Simulation summary

compound  space group  functional  calculated direct band gap [eV]
Mg4CdHgS6  P1  B3LYP  3.366
orthorhombic BiNa2Rb  Pmmn, #59  HSE06 hybrid DFT  0.306